Formula; Case; Functional; Remark; XPS binding-energy shift of O 1s from the same atom's defect-free value [eV]
SiO2 on relaxed Si0.5Ge0.5(001); "O atom (bonded to 2 Si at 1.61 to 1.63 Å with an angle of 136°; 3.3 Å from the defect's centre; 1.4 Å into the amorphous SiO2 from the interface) at a Ge dangling bond (backed by two Si and one Ge) (charge 0; spin moment 1 μB; 0.9 Å into the Si0.5Ge0.5 from the interface) in a stack"; r²SCAN ΔSCF on HSE06 geometries; "atoms' shifts narrowly missed their lab check; one small model of the interface; the alloy is an ordered stand-in; the mean of any spin-split line"; -0.05